formula & space group & functional & ΔH$_f$ [eV per atom] \\
\hline
InSb3Te6 & P21/m & r2SCAN+rVV10 & -0.13 \\
Hf$_2$MoHg & P4/mmm, No. 123 & DFT (r2SCAN) & -0.18 \\
Sn$_2$Te$_5$ & C2/m, No. 12 & DFT (r2SCAN) & -0.10 \\
Ga$_4$V$_2$O$_9$ & P$\bar{3}$c1, No. 165 & r2SCAN+U & -2.26 \\